Calculations on triclinic ZnTlCsB₂O₅ in P1 with DFT-r2SCAN yield a shear modulus of 9 GPa and a Young's modulus of 25 GPa.
With r2SCAN+rVV10, we obtain for orthorhombic ordered Sn₀.₅Ge₀.₅S₂ in Pban a shear modulus of 16 GPa and a Young's modulus of 41 GPa.